First-principles data

Task: estimate the LDA result for a Pt_Cr center in calcium chromite [I4_1/amd] (1 in every 8 substituted).
Answer: cell spin magnetic moment 20 Bohr magnetons and maximum local spin moment 2.822 Bohr magnetons

Q: What does BLYP give for Si substituting for Ga (next to 1 As and 3 P) in InGa2PAs2 [P3m1] (1 in 8) (remark: doubtful)?
A: The cell spin magnetic moment is 0.318 Bohr magnetons and the maximum local spin moment is 0.066 Bohr magnetons.

Task: estimate the PBE result for a neutral Vac_W center in tungsten trioxide [Pm-3m] (32-atom host supercell).
Answer: cell spin magnetic moment 6 Bohr magnetons and maximum local spin moment 0.734 Bohr magnetons

Q: What does LDA give for a neutral Vac_Mg center in Mg2Ga3AlO8 [Imm2] (28-atom host supercell)?
A: The cell spin magnetic moment is 2 Bohr magnetons and the maximum local spin moment is 0.309 Bohr magnetons.

Task: estimate the PBE+D3(BJ) result for a P_S center (site 5 of 5) in Hf3S5Se [P3m1] (1 in every 20 substituted) (remark: doubtful).
Answer: cell spin magnetic moment 0.283 Bohr magnetons and maximum local spin moment 0.037 Bohr magnetons

Q: What does PBE give for an Al_Pb center in PZT 50/50 [P4mm] (1 in every 6 substituted) (remark: doubtful: the moment doesn't fit the electron count, so bands are partly filled on this k-mesh)?
A: The cell spin magnetic moment is 0.778 Bohr magnetons and the maximum local spin moment is 0.136 Bohr magnetons.

Q: What does revPBE give for a F_O center in monoclinic sodium hydroxide (+0.75% equibiaxial strain parallel to (010), F doping level 25%)?
A: The cell spin magnetic moment is 1 Bohr magnetons and the maximum local spin moment is 0.575 Bohr magnetons.

Q: What does PBE give for a N_C center (next to 1 Si and 3 Ti) in TiSi2C3 [P6_3mc] (16.7% N doping) (remark: doubtful: the moment doesn't fit the electron count, so bands are partly filled on this k-mesh)?
A: The cell spin magnetic moment is 0.740 Bohr magnetons and the maximum local spin moment is 0.469 Bohr magnetons.

Q: What does HSE06+D3(BJ) give for a Ta_Ti center in Ba2TiRuO6 [Fm-3m] (1 in every 4 substituted)?
A: The cell spin magnetic moment is 7 Bohr magnetons and the maximum local spin moment is 1.159 Bohr magnetons.

Q: What does RPBE give for a neutral Vac_Mo center in a sheet of ordered W0.5Mo0.5Se2 (36-atom host supercell)?
A: The cell spin magnetic moment is 2 Bohr magnetons and the maximum local spin moment is 0.199 Bohr magnetons.

Task: estimate the PBE+D3(BJ) result for a N_O center (site 1 of 3) in ordered Ge0.25Si0.75O2 [C2/m] (4.17% N doping).
Answer: cell spin magnetic moment 1 Bohr magnetons and maximum local spin moment 0.289 Bohr magnetons

Task: estimate the PBEsol result for a neutral F_i center in cotunnite-type calcium hydride (24-atom host supercell).
Answer: cell spin magnetic moment 0.994 Bohr magnetons and maximum local spin moment 0.050 Bohr magnetons

Task: estimate the r²SCAN0 result for a Te_As center (site 4 of 4) in In2Al3As4Sb [Cm] (1 in every 12 substituted) (remark: doubtful).
Answer: cell spin magnetic moment 0.000 Bohr magnetons and maximum local spin moment 0.000 Bohr magnetons

Task: estimate the LDA result for a Se_I center (site 2 of 2) in beta-bismuth monoiodide [C2/m] (1 in every 12 substituted) (remark: doubtful).
Answer: cell spin magnetic moment 0.000 Bohr magnetons and maximum local spin moment 0.000 Bohr magnetons

Q: What does vdW-DF give for a neutral Vac_S center (next to 3 Cr and 1 Cu) in CuAlCr4S8 [F-43m] (28-atom host supercell) (remark: doubtful: the moment doesn't fit the electron count, so bands are partly filled on this k-mesh)?
A: The cell spin magnetic moment is 25.58 Bohr magnetons and the maximum local spin moment is 3.330 Bohr magnetons.

Q: What does PBE give for a Cd_In center in InAlS3 [R3c] (1 in every 6 substituted) (remark: doubtful: the moment doesn't fit the electron count, so bands are partly filled on this k-mesh)?
A: The cell spin magnetic moment is 0.742 Bohr magnetons and the maximum local spin moment is 0.063 Bohr magnetons.

Task: estimate the TPSS result for a Sn_As center (site 1 of 3) in In2Ga2PAs3 [R3m] (1 in every 12 substituted) (remark: doubtful: the moment doesn't fit the electron count, so bands are partly filled on this k-mesh).
Answer: cell spin magnetic moment 0.630 Bohr magnetons and maximum local spin moment 0.148 Bohr magnetons

Q: What does LDA give for a Cu_Co center (next to 8 Co and 4 Ta) in ordered Ta0.5Nb0.5Co3 [P4/mmm] (16.7% Cu doping)?
A: The cell spin magnetic moment is 0.002 Bohr magnetons and the maximum local spin moment is 0.001 Bohr magnetons.

Q: What does WC give for a neutral Vac_Zr center in Ba2HfZrO6 [P4/mmm] (40-atom host supercell) (remark: doubtful: the moment doesn't fit the electron count, so bands are partly filled on this k-mesh)?
A: The cell spin magnetic moment is 3.771 Bohr magnetons and the maximum local spin moment is 0.448 Bohr magnetons.

Task: estimate the PBEsol result for a neutral Vac_Ge center (site 2 of 5) in ordered Si0.5Ge2.5N4 [Pm] (28-atom host supercell) (remark: doubtful: the moment doesn't fit the electron count, so bands are partly filled on this k-mesh).
Answer: cell spin magnetic moment 3.724 Bohr magnetons and maximum local spin moment 0.701 Bohr magnetons

Q: What does r2SCAN give for Mo4S2AsTe5 [P3m1] (well-separated dopants) (remark: doubtful: the moment doesn't fit the electron count, so bands are partly filled on this k-mesh)?
A: The cell spin magnetic moment is 1.062 Bohr magnetons and the maximum local spin moment is 0.161 Bohr magnetons.

Q: What does TPSS give for a Mn_Zn center (site 3 of 3) in ordered Mg0.25Zn0.75O [P3m1] (1 in every 12 substituted)?
A: The cell spin magnetic moment is 1.062 Bohr magnetons and the maximum local spin moment is 1.029 Bohr magnetons.

Task: estimate the PBE result for an In_Hg center (next to 3 Sb) in K2Hg2BiSb [P-6m2] (1 in every 8 substituted) (remark: doubtful: the moment doesn't fit the electron count, so bands are partly filled on this k-mesh).
Answer: cell spin magnetic moment 0.553 Bohr magnetons and maximum local spin moment 0.162 Bohr magnetons

Q: What does PW91 give for a N_O center (site 2 of 3) in strontium lanthanum aluminate [I4mm] (1 in every 20 substituted)?
A: The cell spin magnetic moment is 1 Bohr magnetons and the maximum local spin moment is 0.489 Bohr magnetons.